1. tetragonal O₃PbTi, Pd at the Ti position (Pd_Ti): DD-RSH-CAM closest palladium–oxygen distance, charge state -3 2.02 Å, Pd displacement from the ideal lattice site, charge state -3 1.00 Å, closest palladium–oxygen distance, charge state -4 2.00 Å, Pd displacement from the ideal lattice site, charge state -4 1.10 Å